Computed values

Within r2SCAN+rVV10, Ag₂HgGeTe₄ in I4̄ is found to have an elastic tensor component C16 of -0.1 GPa.

Within DFT-r2SCAN, sanguite (KCuCl₃) is found to have an elastic tensor component C44 of 12.5 GPa, an elastic tensor component C55 of 12.1 GPa, an elastic tensor component C66 of 11.1 GPa, an elastic tensor component C15 of 6.1 GPa, an elastic tensor component C25 of 3.2 GPa and an elastic tensor component C35 of 3.6 GPa.

Pd₄PtCu₇ in P3̄m1 was studied in DFT-r2SCAN, where its elastic tensor component C11 equals 286 GPa, its elastic tensor component C12 equals 126 GPa, its elastic tensor component C13 equals 123 GPa, its elastic tensor component C33 equals 295 GPa, its elastic tensor component C44 equals 56.6 GPa and its elastic tensor component C14 equals 27.4 GPa.

MnHfO3 in R-3 was studied in r2SCAN+U, where its elastic tensor component C15 equals -3.4 GPa.

SbTeSe₄ in P2/m was studied in r2SCAN+rVV10, where its elastic tensor component C44 equals 6.8 GPa, its elastic tensor component C55 equals 10.9 GPa, its elastic tensor component C66 equals 23.7 GPa, its elastic tensor component C15 equals 3.5 GPa, its elastic tensor component C25 equals -2.2 GPa and its elastic tensor component C35 equals 0.8 GPa.

Within r2SCAN+U, mullite-type Bi₂Fe₄O₉ is found to have an elastic tensor component C11 of 108 GPa, an elastic tensor component C12 of 67.6 GPa, an elastic tensor component C13 of 59.7 GPa, an elastic tensor component C22 of 141 GPa, an elastic tensor component C23 of 65.3 GPa and an elastic tensor component C33 of 183 GPa.

Within DFT-r2SCAN, BiCu₂VO₆ in P1̄ is found to have an elastic tensor component C45 of -0.5 GPa, an elastic tensor component C46 of 0.0 GPa and an elastic tensor component C56 of -5.8 GPa.

Within DFT-r2SCAN, double perovskite LiLa₂NbO₆ is found to have an elastic tensor component C46 of 4.3 GPa.

Within DFT-r2SCAN, HfTi₅N₆ in C2/m is found to have an elastic tensor component C46 of 26.4 GPa.

Within DFT-r2SCAN, Fe₂P₃S in Pm is found to have an elastic tensor component C11 of 381 GPa, an elastic tensor component C12 of 127 GPa, an elastic tensor component C13 of 63.7 GPa, an elastic tensor component C22 of 214 GPa, an elastic tensor component C23 of 41.3 GPa and an elastic tensor component C33 of 449 GPa.

SiP₂O₇ in P2₁/c was studied in DFT-r2SCAN, where its elastic tensor component C11 equals 404 GPa, its elastic tensor component C12 equals 100 GPa, its elastic tensor component C13 equals 135 GPa, its elastic tensor component C22 equals 332 GPa, its elastic tensor component C23 equals 107 GPa and its elastic tensor component C33 equals 299 GPa.

Within DFT-r2SCAN, TmNi2Ge2 in I4/mmm is found to have an elastic tensor component C11 of 215 GPa, an elastic tensor component C12 of 73.6 GPa, an elastic tensor component C13 of 107 GPa, an elastic tensor component C33 of 210 GPa, an elastic tensor component C44 of 54.9 GPa and an elastic tensor component C66 of 38.4 GPa.

double perovskite La₂NiTiO₆ was studied in r2SCAN+U, where its elastic tensor component C11 equals 294 GPa, its elastic tensor component C12 equals 124 GPa, its elastic tensor component C13 equals 129 GPa, its elastic tensor component C22 equals 233 GPa, its elastic tensor component C23 equals 105 GPa and its elastic tensor component C33 equals 280 GPa.

Within DFT-r2SCAN, Ba2ZrO4 in Pbam is found to have an elastic tensor component C44 of 57.1 GPa, an elastic tensor component C55 of 27.3 GPa and an elastic tensor component C66 of 50.5 GPa.

Ba2Ag2Al in C2/c was studied in DFT-r2SCAN, where its elastic tensor component C46 equals 2.8 GPa.

Within DFT-r2SCAN, CuPdF₆ in P1̄ is found to have an elastic tensor component C11 of 52.8 GPa, an elastic tensor component C12 of 28.4 GPa, an elastic tensor component C13 of 41.4 GPa, an elastic tensor component C22 of 52.2 GPa, an elastic tensor component C23 of 42.2 GPa and an elastic tensor component C33 of 109 GPa.